With r2SCAN+rVV10, we obtain for K3Au4Zn5 (Cm) a calculated density of 6.69 g/cm3, an E_coh of 2.40 eV atom⁻¹ and a density of states at the Fermi energy of 0.35 per eV per atom.
Calculations on Hg₂Zn₂(SO₄)₃ (#5) with r2SCAN+rVV10 yield a formation energy of -1.40 eV atom⁻¹.
With r2SCAN+rVV10, we obtain for ZrOF₂·6H₂O (#10) (remark: without LO-TO splitting) a highest phonon wavenumber at q = 0 (without LO–TO splitting) of 3489 1/cm.
Calculations on LiAgCl₂ (#123) with r2SCAN+rVV10 yield a formation energy of -1.36 eV atom⁻¹.